Compound & Space group & Case & Method & Remark & Result \\
\hline
Al$_5$GaP$_6$ & Cm, #8 & -2.4% uniaxial strain along [010] & SevenNet-0 (machine-learned potential) & - & elastic strain energy 3.292 meV/atom; uniaxial stress (tension positive) -2.124 GPa \\
Al$_2$GaInSb$_4$ & R3m, #160 & - & GGA-PBEsol & - & G$_{VRH}$ 26.67 GPa; VRH-averaged elastic modulus E 67.91 GPa; c$_{11}$ 89.74 GPa; c$_{12}$ 31.89 GPa; c$_{13}$ 27.10 GPa; c$_{33}$ 97.28 GPa \\
GaIn$_2$LuO$_6$ & P$\bar{6}$m2, #187 & - & MACE-MPA-0 (machine-learned potential) & - & compression modulus 153 GPa \\
Pb$_3$Sn$_2$Si$_3$ & R3m, #160 & - & SCAN & - & mean atomic volume 31.3 Å³/atom \\
AlBi2O6Ti & No. 146 & - & MACE-MPA-0 (machine-learned potential) & without LO-TO splitting & ω$_{max}$(Γ) 594 cm-1 \\
NbAlC$_2$ & P3m1, #156 & - & PET-OMat-S (machine-learned potential) & - & c$_{44}$ 83.25 GPa \\
W$_2$NbTa & C2/m, #12 & C2/m order with 67% unlike pairs & WC & doubtful: it includes the strain energy of another functional's geometry & E − E(P2/m ordering) -3.476 meV/atom \\
TiAgSc$_2$N$_4$ & P$\bar{6}$m2, #187 & - & LDA & doubtful: it includes the strain energy of another functional's geometry & formation energy per atom -1.32 eV atom⁻¹ \\